First-principles data

| crystal | symmetry | theory | temperature coefficient of resistance (TCR) at 300 K [% per K] | ρ(77 K) [μΩ·cm] | 8 nm wire resistivity at 300 K along the best of three axes [μΩ·cm] | current-weighted carrier mean free path ℓ (300 K) [nm] | τ_Drude (300 K) [fs] | κ_e (Wiedemann–Franz, 300 K) [W/m·K] |
|---|---|---|---|---|---|---|---|---|
| Pr4C2Cl5 | Immm | r2SCAN | 0.37 | 30 | 69 | 4.3 | 8.3 | 4.8 |
| BaPtGe3 | I4mm | PBEsol with spin–orbit coupling | 0.36 | 3.5 | 41 | 9.4 | 12 | 35 |
| Pd2As | Cmc2_1 | r2SCAN | 0.34 | 19 | 110 | 3.2 | 6.7 | 8.7 |
| 1H-CaAlSi | P-6m2 | r2SCAN | 0.35 | 9.2 | 51 | 4.4 | 5.6 | 16 |
| ordered Ta0.5Nb0.5Pt | Cmmm | PBEsol with spin–orbit coupling | 0.36 | 1.6 | 15 | 8.7 | 12 | 68 |
| Ti8AlC4 | I4/m | r2SCAN | 0.44 | 3.8 | 36 | 4.0 | 13 | 14 |
| CsCl-type YTl | Pm-3m | PBEsol with spin–orbit coupling | 0.34 | 9.2 | 67 | 7.1 | 8.5 | 17 |
| TiNiIr | P6_3/mmc | r2SCAN | 0.37 | 3.4 | 31 | 5.2 | 11 | 30 |